First-principles data

PBEsol gives neutral interstitial indium in InYAl₂N₄ (P3m1) (+3% biaxial strain in the (0001) plane of the ordered structure, 32-atom supercell, referenced to the pure elements) an E_f of 4.03 eV.

LDA predicts that a (110)-oriented AuAlS₂ surface (P2/c) (9.4-Å-thick slab) has an E_vac − E_CBM of 4.79 eV.

PET-OMAD-S (machine-learned potential) predicts that the (001) surface of AlSiP3 (Pnma) (9.1 Å film) has a surface energy σ of 0.77 J/m^2.

HSE06 gives the (11-20) surface of layered LiRhO2 (R-3m) (9.1 Å film) a theoretical minimum direct energy gap of 1.143 eV.

r2SCAN+rVV10 gives a (001)-oriented Cr₂TeO₆ surface (P4₂/mnm) (13.7-Å-thick slab) (remark: doubtful: it includes the strain energy of another functional's geometry) a surface energy σ of 1.91 J/m^2.

HSEsol gives a (101̄0)-oriented CdCo₂F₆ surface (P3̄1m) (13.4-Å-thick slab) a theoretical electronic band gap of 3.68 eV.

PBEsol gives a neutral Rh vacancy in Ru3RhPt2 (P3m1) (54-atom cell, from the pure elements) an E_f of 1.99 eV.

r²SCAN gives Ag₃Sn (P6₃/mmc) a D(E) averaged from about 0.2 eV below to about 0.2 eV above EF of 0.263 states/eV per atom.